Compound	Symmetry	Theory	Formation energy from the elements [eV/atom]
YRuZn4	F-43m	r2SCAN	-0.33